Computed values

rSCAN run on Ti4AlN2S (#187) finished: atomic volume = 12.6 Å³ per atom